Calculated properties

r2SCAN+rVV10 gives Tl5I5Br [C2/m] a Drude plasma frequency of 1.80 eV, an RMS Fermi velocity of 3.78 ×10⁵ m/s, a resistivity–mean free path product (ρλ) of 59.2 ×10⁻¹⁶ Ω m², a lowest free-carrier plasma energy of 0.91 eV, a highest plasma frequency ωp in any direction of 2.73 eV and a ρλ along the most favorable axis of 26.2 ×10⁻¹⁶ Ω m².

DFT (r2SCAN) predicts that Co2Ba2Ge2C [P-1] has a Drude plasma frequency of 2.82 eV, an RMS Fermi velocity of 3.75 ×10⁵ m/s, a resistivity–mean free path product (ρλ) of 24.6 ×10⁻¹⁶ Ω m², a lowest free-carrier plasma energy of 1.62 eV, a highest plasma frequency ωp in any direction of 3.78 eV and a ρλ along the most favorable axis of 14.5 ×10⁻¹⁶ Ω m².

DFT (r2SCAN) gives HfZrTiNi3PdAs4 [Pm] a Drude plasma frequency of 0.91 eV, an RMS Fermi velocity of 2.23 ×10⁵ m/s, a resistivity–mean free path product (ρλ) of 139 ×10⁻¹⁶ Ω m², a lowest free-carrier plasma energy of 0.64 eV, a highest plasma frequency ωp in any direction of 1.16 eV and a ρλ along the most favorable axis of 87.1 ×10⁻¹⁶ Ω m².

DFT (r2SCAN) predicts that In3Mg9Sr [C2/m] has a Drude plasma frequency of 4.82 eV, an RMS Fermi velocity of 7.86 ×10⁵ m/s, a resistivity–mean free path product (ρλ) of 18.0 ×10⁻¹⁶ Ω m², a lowest free-carrier plasma energy of 4.11 eV, a highest plasma frequency ωp in any direction of 5.96 eV and a ρλ along the most favorable axis of 13.3 ×10⁻¹⁶ Ω m².